Simulation summary

| Formula | Space group | Functional | Remark | Mixing energy relative to Cr3CN and Ni3CN in the Cmcm structure [meV/atom] |
|---|---|---|---|---|
| C2CrN2Ni5 | Cm | DFT (PBEsol) | doubtful: the cell and its end members may not have kept one structure | -47.95 |